The As_N defect (site 4 of 4) in Al2Ga5N7 (Imm2) (7.14% As doping) was studied in GW (G0W0@r2SCAN), where its calculated largest E_g near the Fermi energy equals 2.090 eV and its calculated electronic gap between occupied and empty levels equals 2.090 eV.